Compound; Space group; Method; Result
Ba2AlSbTe5; Cmc21; r2SCAN+rVV10; "main component V_zz of the EFG tensor at Al -0.99 ×10²¹ V/m²; Al-site field-gradient asymmetry parameter 0.50; modulus of the aluminum nuclear quadrupole coupling e²Qq/h 3.49 MHz; highest Al NQR frequency 1.00 MHz; main component V_zz of the EFG tensor at Sb -8.15 ×10²¹ V/m²; Sb-site field-gradient asymmetry parameter 0.14"
Ga2Hg2I7; P1; r2SCAN+rVV10; ΔH_f -0.37 eV atom⁻¹
MoW2S6; P-6m2; hybrid DFT (HSE06); calculated band gap 1.42 eV
LiK3P2O7; C222_1; DFT (r2SCAN); bulk modulus K 44 GPa
K2AgC2O6; C2/m; DFT (r2SCAN); "nearest-neighbour bond length d(C–O) 1.25 Å; nearest-neighbour bond length d(Ag–O) 2.15 Å; nearest-neighbour bond length d(K–O) 2.70 Å"
Pt3PdCo; C2/m; DFT (r2SCAN); cell volume per atom 14.6 Å3/atom
TaLaN3; Cm; DFT (r2SCAN); "N 2p PDOS per atom integrated over occupied states 3.9; mean energy of the filled nitrogen 2p states measured from the valence band edge -2.82 eV"
PtTh; Cmcm; DFT (r2SCAN); "Fermi-level DOS projected onto Th 6d orbitals (per eV per Th atom) 0.65; Fermi-level DOS projected onto Th 5f orbitals (per eV per Th atom) 0.20; Fermi-level DOS projected onto Pt 5d orbitals (per eV per Pt atom) 0.10"
InPb2TlBr6; R3; r2SCAN+rVV10; "mean Bader effective charge Q_B of Tl 0.71 e; mean Bader effective charge Q_B of Pb 1.21 e; mean Bader effective charge Q_B of In 0.75 e; mean Bader effective charge Q_B of Br -0.65 e"
CoLaC; P2_1/c; DFT (r2SCAN); magnetization M 0.00 μB per atom
NpSrK2Br8; P2/m; r2SCAN+rVV10 shifted to the HSE06 gap; "n(589 nm) at 36° from the a axis 1.79; index of refraction for b-polarized light (589 nm) 1.82; refractive index at 589 nm at 36° to the c axis 1.83"
AlNi15Co4; P4/mmm; DFT (r2SCAN); "magnetisation μ_0M 0.98 T; spin polarization of the density of states at the Fermi level -69 %"